Simulation summary

Within r²SCAN on HSE06 geometries, Mo on Ge's site in rutile GeO2 (space group P42/mnm) (charge +1, spin 1/2, about D2h symmetry, nucleus: O with 2 Ge at 1.89 to 1.94 Å and 1 Mo at 1.94 Å, 1.94 Å from the atom with the most spin, mean of 4 alike) is found to have a ¹⁷O nuclear quadrupole coupling e²Qq/h of 3.53 MHz and a spin density integrated over the atom's Voronoi cell of 0.023 electrons. Within ωB97M-V//ωB97X-D3(BJ), the gas-phase dissociative ionization e⁻ + Y(NH2)(NMe2)2 → Y(NMe2)2⁺ + NH2 + 2 e⁻ (remark: not checked against measurements) is found to have a thermodynamic threshold (T = 0 K) of 9.34 eV. The reaction OH(surface) + HBr(g) → Br(surface) + H2O(g) on reconstructed hydroxylated hexagonal La2O3(0001) (OH-terminated) with 2.5 OH/nm² replaced by Br (simulation cell with a 1.20 nm² cross-section parallel to the surface) was studied in HSE06//r²SCAN+rVV10 (remark: not checked against measurements; a rebuilt layer, which a real surface needn't reach), where its mean reaction energy between 0.8 nm⁻² and this coverage equals -1.13 eV. An O atom (bonded to 3 Ga; 2.71 Å from the defect) at an O vacancy with one H 2.1 Å away (charge -1; as H on metal; the missing O was bonded to 3 Ga; the metals nearest to the vacant site are Ga at 1.5 Å, Ga at 1.6 Å, Ga at 2.1 Å, Ga at 3.2 Å and Zn at 3.3 Å) in amorphous Ga-Zn-O with Ga:Zn = 5:1 was studied in r2SCAN meta-GGA (remark: such values missed their lab check; a learned potential made the glass; metals trap two of the electrons), where its ¹⁷O NMR quadrupolar coupling parameter C_Q equals 5.15 MHz and its asymmetry parameter η of the electric field gradient tensor equals 0.09. Within r²SCAN+rVV10, the band of the symmetric N-C stretch of CH3 bonded to N (one mode per cell) at the reacting site before the step O-H* + O-SiMe2(NMe2)* → (O)2SiMe2* + HNMe2 (earlier: SiMe2(NMe2)2 binds at O-H and loses NMe2 as HNMe2) on amorphous SiO2 with a surface OH density of 4.1 nm⁻² (cell covering 1.5 square nanometres) (remark: not checked against measurements; one small patch, and a learned potential made the glass) is found to have an absolute IR intensity A per cell (E-field perpendicular to the surface) of 0.0 km/mol. Within transition-state theory with Eckart tunneling on r²SCAN-D4//ωB97X-D3(BJ), the gas-phase oxidative addition WCp2 + CH3OH → WH(CH3O)Cp2 (remark: the same calculation in ωB97M-V missed its lab check on rates; needs a change of spin, so may be far slower; another path, which needs no crossing of spins, may set the rate; may be far slower at low pressure; strong spin-orbit coupling is left out) is found to have a decadic logarithm of the infinite-pressure rate coefficient in cm³ s⁻¹ molecule⁻¹ for the singlet route at 100 °C of -15.9, a decadic logarithm of the infinite-pressure rate coefficient in cm³ s⁻¹ molecule⁻¹ for the singlet route at 200 °C of -15.7, a decadic logarithm of the infinite-pressure rate coefficient in cm³ s⁻¹ molecule⁻¹ for the singlet route at 300 °C of -15.5 and a decadic logarithm of the infinite-pressure rate coefficient in cm³ s⁻¹ molecule⁻¹ for the singlet route at 400 °C of -15.3. the surface reaction HCOOH_ads → COOH_ads + H_ads on Rh(211) with 9.4 × 10¹⁴ cm⁻² of preadsorbed CO (1.07 nm² of surface per periodic cell) was studied in r²SCAN+rVV10//rev-vdW-DF2 (remark: the same calculation in rev-vdW-DF2 missed its lab check on clean surfaces' barriers; the layer rearranges into a higher form than its reference, and a lower one may exist; the barrier may be too high, as the path starts above the reactants' lowest state; the slab's lower magnetic state isn't used), where its reverse reaction barrier with respect to separately adsorbed products equals 0.97 eV. Within r²SCAN on r²SCAN+rVV10 geometries, intact adsorbed AsH3 on bare monoclinic HfO2(-111) (coverage 0.76 per nm²) is found to have an E_vac(with adsorbate) − E_vac(without adsorbate) of -0.40 eV. TiAl (space group P4/mmm, No. 123) (L1₀, uniaxial strain perpendicular to (100), in-plane lattice clamped) was studied in DFT (PBEsol), where its Cauchy stress at 1.2% tensile strain equals 2.09 GPa, its Cauchy stress at 3% tensile strain equals 5.14 GPa, its Cauchy stress at 6% tensile strain equals 9.78 GPa, its Cauchy stress at 9% tensile strain equals 13.8 GPa, its Cauchy stress at 12% tensile strain equals 17.2 GPa and its Cauchy stress at 15% tensile strain equals 19.9 GPa. Within r²SCAN+rVV10, the band of the O-H stretch of hydrogen-bonded OH bonded to two Al (the higher in wavenumber of 2 such; one mode per cell) at the reacting site after the step O-H* + O-HfCl3* → (O)2HfCl2* + HCl (earlier: HfCl4 binds at O-H and loses Cl as HCl) on α-Al2O3(0001) (hydroxylated, bridging OH: 15.3 nm⁻²) (cell covering 1.4 square nanometres) (remark: such values missed their lab check in r2SCAN+rVV10; the product may have lower forms; rough for a hydrogen-bonded group) is found to have a Morse estimate of the anharmonic vibrational wave number of 3454 cm⁻¹. Within harmonic transition-state theory on r²SCAN+rVV10//rev-vdW-DF2, Cl elimination from adsorbed cyclo[CH(SiCl2)CHCHCHCH] to adsorbed cyclo[CH(SiCl)CHCHCHCH] plus adsorbed Cl on the Si-terminated Mo5Si3(110) surface (remark: the same calculation in rev-vdW-DF2 missed its lab check on barriers; the barrier may be too low, as DFT didn't follow the whole path) is found to have a lg(k_fwd/s⁻¹) at 200 °C of 8.2, a lg(k_fwd/s⁻¹) at 300 °C of 9.0, a lg(k_fwd/s⁻¹) at 400 °C of 9.5 and a log10 of the reverse reaction rate per site in s⁻¹ at unit coverages and 300 °C of 5.3. Within DD-PBE0 on HSE06 geometries, lithium on the magnesium site paired with gallium on the magnesium site (LiMg–GaMg) in B1 MgO (charge +1, spin 1/2, about Cs symmetry, nucleus: Mg with 6 O at 2.00 to 2.22 Å, 2.22 Å from the atom with the most spin) (remark: HSE06, which gave the structure, may spread the hole too far) is found to have a ²⁵Mg nuclear quadrupole coupling constant of 6.06 MHz and a spin density integrated over the atom's Voronoi cell of 0.006 electrons.